With MACE-MPA-0 (machine-learned potential), we obtain for a Vac_{Ba}^{0} center (12-fold site) in Ba3O7Sc2 (I4/mmm) (pure-element reservoirs, 24-atom supercell) a defect formation enthalpy ΔH_f of 8.19 eV.
Calculations on the (100) surface of CdAs2 (Pna21) (10.3 Å film) with r2SCAN yield a surface energy of 0.35 J/m^2.
With HSEsol, we obtain for Rh4CoNi5 (C2/m) an electronic density of states near the Fermi level (within about 0.2 eV) of 0.379 states/eV per atom, a spin polarization near the Fermi level of -29.05 % and a maximum site-projected spin moment of 2.406 μ_B.
With HSE06, we obtain for a Hg_{Na} center (site 2 of 2) in BiNa2O6Ta (R3) (1 out of 8) (remark: doubtful: it includes the strain energy of another functional's geometry) a substitutional energy of 3.62 eV.
Calculations on BaInRh2 (P63/mmc) with PBEsol+DMFT yield a largest paramagnetic-state d-shell local moment at long times of 0.115 μ_B, a largest equal-time local magnetic moment of any d shell of 1.133 μ_B and an effective mass enhancement of 1.199.
Calculations on a B_{i}^{0} center in Pd7V5 (C2/m) (36-atom simulation cell, V-rich chemical potentials) with PET-OMat-S (machine-learned potential) yield a defect formation enthalpy ΔH_f of 0.40 eV.
With LDA, we obtain for a (1 0 0)-oriented surface of AuCl6CuRb2 (I4/mmm) (7.0 Å thin film) (remark: doubtful: it includes the strain energy of another functional's geometry) a surface energy of 0.26 J/m^2.
Calculations on a (0001)-oriented surface of MoTa4 (R-3m) (9.4 Å thin film) with HSE06 yield a calculated band gap of 0.00 eV.
With SevenNet-l3i5+D3(BJ) (machine-learned potential), we obtain for a Br_{S} center (site 8 of 8) in HfS8TiZr2 (P1) (1 out of 16) a substitutional energy of -0.16 eV.
Calculations on the (010) surface of Sc6ZnAl5 (Cmmm) (14.2 Å film) with SG4 yield a workfunction of 3.66 eV.
Calculations on a Ta_{Hf} center (4-fold site) in As2Hf6Pd (P31m) (1 out of 18) with PET-OMAD-S (machine-learned potential) yield a substitutional energy of 0.52 eV.
Calculations on an Y_{Ba} center in barium titanium oxide (Amm2) (1 out of 8) with WC (remark: doubtful: it includes the strain energy of another functional's geometry) yield a substitutional energy of -0.36 eV.